| compound | symmetry | case | functional | calculated Eg (direct) [eV] |
|---|---|---|---|---|
| InAlS₃ | P6₃/mmc | ε_biax = -2% in the (10-10) plane | DFT (PBEsol) | 1.293 |